{"formula": "trigonal Hf₃MoC₂Si₂", "sg": "P3m1", "xc": "LDA (VWN)", "density of states within about 0.2 eV of the Fermi energy [states/eV per atom]": 0.338}